Simulation summary

| crystal | symmetry | method | V/N [Å³ per atom] |
|---|---|---|---|
| LuBiV2O8 | I-4m2 | r2SCAN | 13.6 |